DFT results

Q: What does SCAN give for SiSbTe3 (P21/m) (remark: doubtful: it includes the strain energy of another functional's geometry)?
A: The ΔEf is 0.05 eV atom⁻¹.